| Crystal | Symmetry | Case | Theory | Density of states within about 0.4 eV of the Fermi energy [states/eV per atom] |
|---|---|---|---|---|
| hexagonal Ti5Ge3 | No. 193 | Cu(Ge) center, 1 in every 12 substituted | r²SCAN | 0.694 |
| MgTiPt6 | P4/mmm | - | HISS | 0.450 |